First-principles data

Formula; Symmetry; System; Functional; Remark; Result
Pd1 Pt1 Zn4; -; thin (100)-oriented layer, ~8 Å thick, indexed on the ordered crystal's axes, outermost Zn replaced by Cd; LDA (VWN); -; DOS within ~0.2 eV of E_F 0.348 states/eV per atom
Ru1 Ti3; Immm; (010) facet, 4.4 Å thick film; DFT-r2SCAN; -; DOS within ~0.2 eV of E_F 1.546 states/eV per atom
Ba6Mg2In; Fmmm; -; vdW-DF3-opt1; -; DOS within ~0.2 eV of E_F 1.019 states/eV per atom
Fe5 Ir1; Cmmm; -; DFT-r2SCAN; -; "DOS within ~0.2 eV of E_F 0.459 states/eV per atom; spin polarization near the Fermi level -16.21 %; max. atomic spin moment m_s 2.794 μB"
Ag1 Au1 Sc1 Y1; F-43m; (110) facet, 9.8 Å thick film; DFT-r2SCAN; -; DOS within ~0.2 eV of E_F 0.895 states/eV per atom
Hf3O; P6322; (11-20) surface, 8.3 Å film; HISS; -; DOS within ~0.2 eV of E_F 0.627 states/eV per atom
YCoRuGe2; I-4m2; (100) surface, 8.1 Å film; DFT-PBEsol; -; DOS within ~0.2 eV of E_F 0.783 states/eV per atom
ordered Mg0.2Zn0.8Pt; P4/mmm; (101) facet, 8.5 Å thick film; DFT (LDA); -; DOS within ~0.2 eV of E_F 0.319 states/eV per atom
Fe1 Sc4 Zn3; P4/mmm; (110) facet, 11.3 Å thick film; DFT-HSE06; -; "DOS within ~0.2 eV of E_F 0.519 states/eV per atom; spin polarization near the Fermi level -3.24 %; max. atomic spin moment m_s 2.711 μB"
Mn1 N1 Si1 Y1; P4/nmm; (100) facet, 7.2 Å thick film; DFT-PBEsol; -; "DOS within ~0.2 eV of E_F 0.544 states/eV per atom; spin polarization near the Fermi level -14.70 %; max. atomic spin moment m_s 2.546 μB"
Ir1 Y5 Zn4; P4/mmm; -; HSE12; -; DOS within ~0.2 eV of E_F 0.544 states/eV per atom
Pt1 Si2 Zr2; Immm; (100) facet, 7.6 Å thick film; DFT-PBEsol; -; DOS within ~0.2 eV of E_F 0.761 states/eV per atom
Co3 Nb2 Ru1; P63/mmc; (10-10) facet, 12.4 Å thick film; DFT-HSE06; -; "DOS within ~0.2 eV of E_F 0.508 states/eV per atom; spin polarization near the Fermi level 7.13 %; max. atomic spin moment m_s 2.157 μB"
Mg3 Rh2 Y3 Zn1; P-62m; (10-10) facet, 6.4 Å thick film; DFT-PBEsol; doubtful; DOS within ~0.2 eV of E_F 0.732 states/eV per atom
Ga2 Mn2 Si1; P-3m1; -; WC; -; "DOS within ~0.2 eV of E_F 0.600 states/eV per atom; spin polarization near the Fermi level 12.93 %; max. atomic spin moment m_s 2.002 μB"
Ca1 La5 Mg4; P4/mmm; (110) facet, 11.1 Å thick film; DFT-PBEsol; doubtful; DOS within ~0.2 eV of E_F 1.279 states/eV per atom